Calculations on the (100) surface of Ti4Al (space group Imma) (4.4 Å film) with HSE yield a work function of 4.15 eV.
Calculations on the (11-20) surface of Sc4Pt2AgZn (space group R-3m, no. 166) (t_film = 11.6 Å) with AM05 yield a work function of 3.11 eV.